First-principles data

[r2SCAN+rVV10] α-cristobalite SiO2(101) at a hydroxyl coverage of 4.9 nm⁻² (one OH per silanol Si), reaction In-O-H* + ZrCl4 → In-O-ZrCl3* + HCl (next cycle's ligand exchange; following O-H* + InMe3 → O-InMe2* + CH4 and then O-InMe2* + H2O → O-InMe(OH)* + CH4 and then O-InMe(OH)* + H2O → O-In(OH)2* + CH4; the grafted In is bonded to one O and one OH of the surface), simulation cell of area 1.63 nm² (remark: the starting surface has a lower form): vibrational zero-point contribution to the energy barrier from the adsorbed state = -0.11 eV, ZPE contribution to the barrier height measured from the separated reactants = -0.07 eV, ΔZPE_ads (pre-reaction state) = 0.04 eV, ZPE correction to the reaction energy from separated reactants to separated products = -0.10 eV
[r2SCAN+rVV10] a-Al2O3 with 7.2 F atoms/nm², etch step *AlF2 + HF(g) → *AlF2-F + H (on 1 O) (HF splitting its H-F bond), initial coordination shell of the Al atom at the site: 2 F at 1.65 and 1.72 Å, 2 O at 1.79 and 1.82 Å, supercell area 1.11 nm² (remark: one patch of a glass that a learned potential made; one site of one small amorphous model; the surface is metastable, as it has a lower form): zero-point energy term ΔZPE in the reaction barrier from the adsorbed state = -0.04 eV, zero-point vibrational energy (ZPVE) contribution to the transition state energy relative to isolated reactants = 0.02 eV, vibrational zero-point correction to ΔE_ads of the unreacted molecule = 0.06 eV, zero-point energy correction to the reaction energy relative to the separated reactants = 0.13 eV
[r2SCAN+rVV10] otherwise H-covered Ge(001)-2×1, reaction PH2* + H* → PH* + H2(g) (elimination from an adsorbed fragment; the group's H leaves with the other site's H) at neighbouring atoms of two dimers in one row (Ge-PH2 and Ge-H), 2.56 nm² cell: ZPE correction to the barrier = -0.13 eV